DFT results

compound & space group & system & functional & remark & ΔE$_{sub}$ [eV] \\
\hline
InGa$_3$PSb$_3$ & #160 & Sn$_{\mathrm{Ga}}$ defect, 1 in every 12 substituted & PBEsol+D3(BJ) & doubtful: it includes the strain energy of another functional's geometry & 0.85 \\
La$_5$SiTe$_4$ & #87 & Y$_{\mathrm{La}}$ defect (next to 2 Si and 4 Te), 1 in every 20 substituted & r²SCAN+SOC & doubtful: it includes the strain energy of another functional's geometry & 0.52 \\
CuAl5 & P-3m1 & Ag substituting for Cu, 1 in 4 & rev-vdW-DF2 & doubtful: it includes the strain energy of another functional's geometry & 0.23 \\
MgAl2Se4 & I-42m & P substituting for Se, 1 in 20 & PBEsol & - & 1.98 \\
2H-YCuO$_2$ & - & vanadium incorporated on the copper sublattice, 1 in every 8 substituted & r²SCAN+rVV10 & - & 0.27 \\
Ba$_2$Au & #139 & La$_{\mathrm{Ba}}$ defect, 1 in every 18 substituted & MACE-MPA-0 (machine-learned potential) & - & 0.27 \\
Sr$_4$PSe$_2$ & #63 & As$_{\mathrm{P}}$ defect, 1 in every 6 substituted & PET-OMAD-S (machine-learned potential) & - & -0.27 \\
Ag$_5$Sn & #155 & Cu$_{\mathrm{Ag}}$ defect (next to 10 Ag and 2 Sn), 1 in every 20 substituted & r2SCAN & - & 0.38 \\